First-principles data

1. Al2O3 (amorphous, bare surface), surface Al atom (bonded to 3 O, and to C of the adsorbate; 0.1 Å below the adsorbate-free surface's top heavy atom) beside reacted InMe3 (split into C2H6In (on O) and CH3 (on Al)), coverage 0.90 per nm²: PBEsol ΔSCF on r2SCAN+rVV10 geometries (remark: its lab check passed, but had no case like this; one small patch, and a learned potential made the glass; its calibration, in a metal, may not carry over; other products may be lower) core-level Al 2p3/2 binding energy (from the vacuum level of the adsorbate-free surface, calibrated to one measured line) 78.92 eV